Compound	Symmetry	Theory	E_hull [meV atom⁻¹]	Mass per unit volume [g/cm³]
monoclinic Cu2CoF6	Cc	r²SCAN+U	85	4.70